Compound & Symmetry & System & Theory & Minimum Ni–O interatomic distance in charge state +3 [Å] & Minimum Ni–O interatomic distance in charge state +2 [Å] & Minimum Ni–O interatomic distance in charge state +1 [Å] & Minimum Ni–O interatomic distance in charge state 0 [Å] & Minimum Ni–O interatomic distance in charge state -1 [Å] & Minimum Ni–O interatomic distance in charge state -2 [Å] \\
\hline
wurtzite BeO & P63mc & interstitial Ni & r2SCAN & 1.82 & 1.85 & 1.86 & 1.76 & 1.77 & 1.79 \\